Computed values

Co2PtPd [Pmmm] was studied in DFT-PBEsol, where its net magnetic moment μ equals 1.10 μB/atom.

Mn2Au4Ag3 [C2/m] was studied in DFT (LDA), where its net magnetic moment μ equals 0.92 μB/atom.

SrFe2O6 [P6_3/mcm] (at the lattice parameters of SrRu2O6) was studied in PBEsol+U, where its net magnetic moment μ equals 0.67 μB/atom.

Pt4NiGa [Cmmm] (ferromagnetic configuration) was studied in BLYP, where its net magnetic moment μ equals 0.13 μB/atom.

Within BLYP, Fe5Hg [Cmmm] is found to have a net magnetic moment μ of 2.02 μB/atom.

Within DFT-PBEsol, BaVNiP2 [I-4m2] (-2% (001) biaxial strain) is found to have a net magnetic moment μ of 0.19 μB/atom.

Within mBEEF, EuSrTi2O6 [I-42m] is found to have a net magnetic moment μ of 0.70 μB/atom.

LaTa2Fe3 [P4/mmm] (ferromagnetic configuration) was studied in BEEF-vdW, where its net magnetic moment μ equals 0.00 μB/atom.

Within optB88-vdW, CoRh4 [I4/m] is found to have a net magnetic moment μ of 0.38 μB/atom.

Within DFT-PBEsol, Mn4C2PSe [P-6m2] is found to have a net magnetic moment μ of 0.80 μB/atom.

Within DFT-r2SCAN, ScHf2Fe9 [R-3m] (-1.5% uniaxial strain along [0001]) is found to have a net magnetic moment μ of 1.46 μB/atom.

Pt4NiHg [P4/mmm] (at the lattice parameters of Pt4NiZn) was studied in DFT-HSE06, where its net magnetic moment μ equals 0.31 μB/atom.